Ga4AsSb3 in I-42m, tetragonal; vdW-DF-C09; ΔHf -0.16 eV atom⁻¹
Al3PAs2 in P-3m1; DFT (PBEsol); ΔHf -0.28 eV atom⁻¹
iridium aluminum silicide Ir6Al5Si in Cmmm, orthorhombic; HSE06 hybrid DFT; ΔHf -1.01 eV atom⁻¹
WHfS2Se2 in P3m1; MACE-MPA-0 (machine-learned potential) (remark: doubtful: it includes the strain energy of another functional's geometry); ΔHf -0.90 eV atom⁻¹
AlB3Sb4 in R3m; PET-OMat-S (machine-learned potential); ΔHf 0.38 eV atom⁻¹
In2Al4PSb5 in Cm, monoclinic; MACE-MPA-0 (machine-learned potential); ΔHf -0.17 eV atom⁻¹
Ag4InSnSb2 in P-4m2; PET-MAD-S 1.6 (machine-learned potential); ΔHf 0.15 eV atom⁻¹
Pb2SeS3 in Pmc2_1, orthorhombic; PET-OMat-S (machine-learned potential); ΔHf -0.31 eV atom⁻¹
ErPdAs in F-43m; PET-OMat-S (machine-learned potential); ΔHf -1.08 eV atom⁻¹
gold cadmium telluride Au2CdTe2 in P2_1/m, monoclinic; OFR2 (remark: doubtful: it includes the strain energy of another functional's geometry); ΔHf -0.06 eV atom⁻¹
HfZrV2C2N2 in C2/m; SevenNet-0 (machine-learned potential); ΔHf -0.93 eV atom⁻¹
cesium palladium mercury chloride Cs2PdHg2Cl8 in C2/m, monoclinic; SCAN (remark: doubtful: it includes the strain energy of another functional's geometry); ΔHf -1.28 eV atom⁻¹
Heusler TiPd2Al in Fm-3m, cubic; DFT-LDA (remark: doubtful: it includes the strain energy of another functional's geometry); ΔHf -0.77 eV atom⁻¹
Cd8Te3Se5 in Cm; r2SCAN+rVV10; ΔHf -0.54 eV atom⁻¹
NbMoSi2C4 in P3m1, trigonal, P3m1 chemical order, 20% hetero-pairs; mBEEF (remark: doubtful: it includes the strain energy of another functional's geometry); ΔHf 0.11 eV atom⁻¹
indium palladium boride In2Pd6B in Fm-3m, cubic; r2SCAN meta-GGA; ΔHf -0.53 eV atom⁻¹
vanadium tungsten boride VWB4 in Pmmm, orthorhombic; r2SCAN meta-GGA; ΔHf -0.42 eV atom⁻¹
lithium calcium silver phosphide Li2CaAg2P2 in R-3m, rhombohedral; WC (remark: doubtful: it includes the strain energy of another functional's geometry); ΔHf -0.65 eV atom⁻¹
CsScMnCl6 in P312; r2SCAN meta-GGA; ΔHf -2.16 eV atom⁻¹
RhCo6Pt in P-6m2; HSE06 hybrid DFT (remark: doubtful: it includes the strain energy of another functional's geometry); ΔHf -0.14 eV atom⁻¹
Y-Ag-In compound Y6AgIn5 in Cmmm, orthorhombic; DFT (PBEsol); ΔHf -0.53 eV atom⁻¹
Ta3NbRu4 in I4/mmm; HSE06 hybrid DFT (remark: doubtful: it includes the strain energy of another functional's geometry); ΔHf -0.46 eV atom⁻¹
Ti-Ni compound TiNi in P4/nmm, tetragonal; MS0; ΔHf -0.28 eV atom⁻¹; vs experimental value: TiNi (phase not stated): formation enthalpy -66.53 kJ/mol (298 K)
Fe3Pt in P4/mmm; r2SCAN meta-GGA (remark: doubtful: it includes the strain energy of another functional's geometry); ΔHf -0.15 eV atom⁻¹